First-principles data

Crystal	Case	Theory	Remark	Result
single Cl-for-O substitution in an amorphous oxide with cation composition In:Ga:Zn = 2:1:2	mean over sites, Fermi level at the conduction band minimum, against ½Cl2 and ½O2	DD-PBE0	a learned potential made the glass; not checked against measurements; some of its traps are shallow in r2SCAN, and may ionise in a larger cell	formation energy in charge state -1 3.23 eV
Ti(NH) adsorbed on N/Ti-terminated TiN(100)	-	r2SCAN+rVV10//rev-vdW-DF2	the same calculation in rev-vdW-DF2 missed its lab check	formation energy relative to Ti(s), NH3(g) and H2(g) 0.74 eV
chlorine substituting for oxygen in amorphous indium zinc oxide with In:Zn = 1:2	at an O site originally bonded to Zn at 1.96 Å, Zn at 2.03 Å, In at 2.06 Å, In at 2.46 Å, Fermi level at the conduction band minimum, against ½Cl2 and ½O2	HSE06 (relaxed in HSE06)	a learned potential made the glass; not checked against measurements; one site in one model; the ion has left its site, so it's more like an interstitial near a neutral vacancy	formation energy in charge state -1 1.98 eV
SiClN(CH3)2(ads) on NiSi2(111) with Si termination	-	optB88-vdW//rev-vdW-DF2	the same calculation in rev-vdW-DF2 missed its lab check	formation energy, gas references CH4, NH3, SiH4, HCl and H2 -0.30 eV